First-principles data

| compound | space group | functional | calculated Eg [eV] |
|---|---|---|---|
| TlBi | P63/mmc | DFT-LDA | 0.00 |